Computed values

Within HSE06 on r2SCAN geometries, an O atom (bonded to 2 In and 1 Zn; to 3 In and 1 Zn without the defect; 3.46 Å from the defect) at an O vacancy (charge +2; the missing O was bonded to 1 In and 3 Zn; nearest metals Zn at 2.0 Å, In at 2.2 Å, Zn at 2.4 Å, Zn at 2.7 Å and Zn at 3.3 Å) in a-InGaZnO4 (remark: such values missed their lab check; a learned potential made the glass; includes a lasting rearrangement of the glass) is found to have a quadrupole coupling C_Q of ¹⁷O of 4.33 MHz.